Computed values

wurtzite GaN, vacancy-Mn pair (VGa–MnGa), charge +1, spin 2, about C1 symmetry, nucleus: Ga with 4 N at 1.93 to 1.96 Å, 6.11 Å from the atom with the most spin; DD-PBE0 on HSE06 geometries (remark: a state with opposed spins is lower; the ground state is unsure); quadrupole coupling eQVzz/h of ⁶⁹Ga: 10.7 MHz; net spin on the atom (in its Voronoi cell): -0.004 electrons